Si₃Te₄ (R-3m) / r2SCAN+SOC (remark: doubtful: it includes the strain energy of another functional's geometry) / E_f: 0.13 eV atom⁻¹
HfTi2 (P6/mmm) / HISS / min. optical phonon freq. at Γ (imag. as negative): 125.7 cm^-1
Co₂ZrSr (P4/mmm), lattice fixed to that of CaZrCo₂ / DFT (PBEsol) / net magnetic moment μ: 0.09 μB per atom
ZnKRbO₂ (I4mm) / DFT (PBEsol) / E_f: -1.30 eV atom⁻¹
GaLaSe₂ (P2₁/m) / r2SCAN meta-GGA / volume: 25.1 Å³ per atom
cubic Laves phase Rh₂La / vdW-DF3-opt1 / computed E_gap: 0.00 eV [measured: band gap 0 eV (a metal, no gap)]
Zr3In2Al (P4/mmm) / PET-OMat-S (machine-learned potential) / Voigt–Reuss–Hill shear modulus: 46.09 GPa / modulus of elasticity (Hill average): 118.9 GPa / elastic tensor component C11: 151.0 GPa / elastic tensor component C12: 56.68 GPa / elastic tensor component C13: 73.36 GPa / elastic tensor component C33: 140.7 GPa
AlGaMgSeSTe₂ (P1), under biaxial strain of +1.5% in the (010) plane / r2SCAN meta-GGA / computed E_gap: 2.23 eV
NbRhCo4 (F-43m) / HISS / computed E_gap: 0.00 eV
SAt (P-1), lattice fixed to that of SeAt / DFT-LDA (remark: doubtful: it relaxed to a cell whose proportions differ from the given one's by over 8%) / computed E_gap: 0.22 eV
HfVGa (Imma) / WC / computed E_gap: 0.00 eV
Sc6IrRu3Tl2 (I4mm) / SG4 / E_f: -0.58 eV atom⁻¹
NiRhSi₄ (R-3m) / r2SCAN meta-GGA / E_f: -0.43 eV atom⁻¹
GaAl₃W₄Zr₄ (Amm2), lattice fixed to that of Zr₄Nb₄Al₃Ga / DFT (PBEsol) / min. optical phonon freq. at Γ (imag. as negative): -31.31 cm^-1
Na (Im-3m), -1.5% biaxial strain in the (111) plane / rVV10 / (ρλ)_ab: 13.37 10⁻¹⁶ Ω m² / ρλ product along [001]: 13.39 10⁻¹⁶ Ω m² / average in-plane stress (tensile positive): -0.219 GPa
VAlSr₂O₆ (Fm-3m) / MS2 / E_f: -3.03 eV atom⁻¹